DFT results

SevenNet-l3i5 (machine-learned potential) gives Bi substituting for Ru in Ba3ZrRu2O9 (P63/mmc) (1 in 4) a substitution energy of 0.57 eV.
DFT-r2SCAN gives Te substituting for S (site 1 of 2) in Sc4SiS3 (I4/mmm) (1 in 12) a substitution energy of 2.29 eV.
DFT-HSE06 predicts that Zn incorporated on the Ag sublattice (6-fold site) in triclinic Ag2 Ba1 Bi2 (P-1) (1 out of 12) has a substitution energy of -0.19 eV.
DFT (LDA) gives Sb incorporated on the S sublattice (site 3 of 4) in triclinic Mg1 Mo3 S4 (P-1) (1 out of 16) (remark: doubtful: it includes the strain energy of another functional's geometry) a substitution energy of 2.69 eV.